wet-etch step in which H2O2 cleaves the Ga-N bond of Ga(OH)F(H2O)-NHGa(OH)2(H2O), a cluster representing GaN, in water without breaking its own O-O bond, with 3 extra explicit water molecules and 1 M etchant, route where the new group first attaches to the metal | ωB97M-V/C-PCM//B3LYP-D4 (remark: this method missed its lab check; the metal has fewer neighbors than in many solids, so may react far more easily than its film; the metal may hold too few waters; ωB97M-V's barriers on metals are below measured ones; forms with a further bridge, which can be much lower, were left out) | Gibbs free energy of activation ΔG‡ at 25 °C for the greatest climb from the reactants or any previously reached minimum: 65.4 kJ/mol | per-bond log10 TST rate (rate in s⁻¹) for 1 M etchant at T = 25 °C: 1.3
beta-Ga2O3 in C2/m, F on O's site next to Li on Ga's site, charge 0, spin 1/2, on the Ga site with 4 O at a mean 1.84 Å and the O site with 3 Ga at a mean 1.91 Å, about C1 symmetry, nucleus: F with 1 Li at 1.93 Å and 2 Ga at 2.02 to 2.03 Å, part of the defect, 3.01 Å from the atom with the most spin | HSE06 hybrid DFT (remark: in a test radical the isotropic part was over 25% off the all-electron value) | smallest-magnitude ¹⁹F HFC tensor principal component: -5.69 MHz | principal fluorine-19 hyperfine coupling of intermediate magnitude: -5.88 MHz | ¹⁹F hyperfine A-tensor eigenvalue with the largest absolute value: 8.18 MHz | core spin-polarization component of the ¹⁹F isotropic HFCC: -1.58 MHz
HI adsorbed on Ru(0001) precovered with 1.3 hfac per nm², 1.59 nm² cell, hfac: hexafluoroacetylacetonate | rev-vdW-DF2 | closest I(ads)–Ru(surf) contact: 2.75 Å | I–H bond length in the adsorbate: 1.69 Å
hydroxyl-terminated α-Al2O3(0001) (15.3 μ-OH/nm²), band of the symmetric Al-O stretch of O bonded to three Al (mixed with the rock of CH3 bonded to Al; one mode per cell) at the reacting site after the step O-SiMe3* + AlMe3 → O-AlMe2* + SiMe4 (earlier: SiMe3(NMe2) binds at O-H and loses NMe2 as HNMe2), in-plane cell area of 1.4 nm² | rev-vdW-DF2 (remark: the product may have lower forms) | average length of the bonds undergoing the stretching vibration: 1.816 Å
non-crystalline MgSiO3, reaction Si-O + HCl → Si-Cl + H-O of one molecule with one Si-O bond, for one 1.57 Å Si–O bond chosen for a low-energy transition state, attacked Si bonded to 4 O, leaving O bonded to 1 Si and 1 Mg with a bond angle of 117° | r²SCAN+rVV10 (remark: this method missed its lab check on reaction energies; a learned potential made the glass; other bonds change too; the search is unsure in glasses with a metal; the molecule splits at another bond first; the attacked bond doesn't fully break) | reaction energy relative to the gas-phase molecule and the pristine glass (negative = exothermic): 1.12 eV
gaseous TeMe(OtBu), name: (tert-butoxo)(methyl)tellurium | binary-encounter-Bethe (BEB) theory on G0W0 levels//ωB97X-D3(BJ) (remark: this method missed its lab check) | peak electron-impact total ionization cross section (TICS): 22.3 Å²
outward O diffusion at Pt(111), O_sub → O_ads between lowest-energy sites, starting depth ≤ 2.15 Å, weakest-bound of 2 adatoms per cell (4.2 nm⁻²), the rest coadsorbed | r²SCAN+rVV10 on rescaled rev-vdW-DF2 geometries (remark: not checked against measurements) | effective barrier for the overall process, ZPE not included: 0.22 eV
ZB ZnO containing 4.17% lithium and 4.17% aluminum (cation basis), zero pressure, one Zn44Li2Al2O48 SQS | DFT-LDA (remark: not checked against measurements) | ΔE relative to wurtzite: 20.1 meV per formula unit
InGaZnO4 (space group R3m) doped with 3.1×10²¹ cm⁻³ Br on 6.25% of the O sites, Ga–Zn layer-segregated crystal, periodically repeated neutral dopant, 3m-symmetric site next to 1 Ga and 3 Zn, fixed undoped r2SCAN cell, no spin–orbit coupling | TASK on r²SCAN geometries (remark: the same calculation in HSE06 missed its lab check; the structure may be peculiar to so small a cell; the Fermi level is uncertain) | EF − EV: 4.356 eV | energy upshift ΔE of the fundamental absorption edge: 1.694 eV
(0001)-oriented wurtzite Al0.67Sc0.33N sandwiched between bottom Pt(111) and top Pd(111) in short circuit, 8 cation planes thick, ordered alloy with zigzag chains of the rarer cation, fcc Pt and fcc Pd strained to fit the film, abrupt single-domain model, at the top electrode | RPBE on r²SCAN+rVV10 geometries (remark: the same calculation in r2SCAN+rVV10 missed its lab check; includes any change in the interface's bonding) | n-type SBH difference between polarization states (away from minus toward the electrode): 0.23 eV
wurtzite AlN in P63mc, B on Al's site next to B on Al's site, charge -1, spin 1/2, about C1 symmetry, nucleus: Al with 4 N at 1.90 to 1.96 Å, 3.06 Å from the atom with the most spin | HSE06 hybrid DFT (remark: this charge is never the stable one) | quadrupole coupling constant CQ(²⁷Al): 4.16 MHz | quadrupolar asymmetry parameter ηQ: 0.44 | ∫(ρ↑ − ρ↓) dV over the atom's Voronoi cell: 0.016 electrons | s-projected spin magnetization within the atom's PAW sphere: 0.003 electrons | local p-channel spin population (PAW-sphere projection): 0.004 electrons | d contribution to the site's PAW-sphere spin magnetisation: 0.002 electrons
clean W(110) surface, Al atom (in C2H6Al; bonded to 2 C, and to 4 W of the surface) of the adsorbed product of the step AlHMe2 → AlMe2* + H*, coverage 0.88 × 10¹⁴ cm⁻² | RPBE ΔSCF on r²SCAN+rVV10 geometries (remark: its lab check passed, but had no case like this; its calibration, in a metal, may not carry over; the product may have lower forms) | Al 2p3/2 binding energy (referenced to the Fermi level, calibrated to one measured line): 72.31 eV
Ga7AlAs8 in F-43m, Ba on Ga's site, an ordered alloy, on the 24g site with 4 As neighbours at a mean 2.46 Å | r2SCAN meta-GGA | unpaired electron count at charge +1: 0.0 | unpaired electron count at charge 0: 1 | unpaired electron count at charge -1: 0.0 | m_loc(Ba), q = 0, PAW-sphere projection: 0.04 μ_B
TaC in Fm-3m, #225, La on the Ta site, rich limits from the elemental reference phases or the onset of spontaneous vacancy formation, neglecting secondary compound phases | RPBE on r²SCAN geometries (remark: not checked against measurements) | solution energy of La under Ta-rich conditions, relative to bulk La: 3.04 eV | solution energy of La under C-rich conditions, relative to bulk La: 2.63 eV
amorphous Ga-Zn oxide (Ga:Zn = 1:1), O atom (neighbours Ga at 1.90 Å (which has 4 O), Zn at 1.98 Å (4 O), Zn at 1.99 Å (4 O), Zn at 2.03 Å (4 O)), defect-free, quenched sample 7, 1 eV broadening, energy scale calibrated to ZnO's measured peak | r²SCAN with half a core hole (remark: such values missed their lab check; a learned potential made the glass) | O K-edge absorption onset at a cross section of 0.25 Mb: 532.73 eV | centre of gravity of the oxygen K-edge X-ray absorption spectrum over 528–548 eV: 538.96 eV | E_peak (O K-edge XAS, peak 1 of 2): 535.8 eV | energy position of oxygen K-edge XANES peak 2 of 2: 538.7 eV
reaction Ni(CH2CHCH2)(Cp)* → Ni(CH2CHCH2)* + (Cp)* on Si-terminated NiSi2(111) precovered with 5.2 H per nm², in-plane cell area 1.15 nm² | harmonic transition-state theory on RPBE//rev-vdW-DF2 (remark: DFT didn't follow the whole path; may be too fast, as any rise to the separated fragments isn't counted) | log10 of the forward rate coefficient in s⁻¹ at 200 °C: 8.9 | log10 of the forward rate coefficient in s⁻¹ at 300 °C: 9.8 | log10 of the forward rate coefficient in s⁻¹ at 400 °C: 10.4 | log10 of the unblocked reaction probability per gas-surface encounter at 300 °C (no blocking by the layer): -7.7